DFT results

Formula  Case  Method  Mean Bader charge of Tm [e]  Mean Bader charge of Hf [e]  Mean Bader charge of Zr [e]  Mean Bader charge of O [e]
polar o-Hf0.5Zr0.5O2 with 6.25% of the cations replaced by Tm and 1.56% of the O sites left vacant as compensation  stress-free, one quasi-random Hf15Zr15Tm2O63 cell  r2SCAN+rVV10  2.20  2.73  2.69  -1.36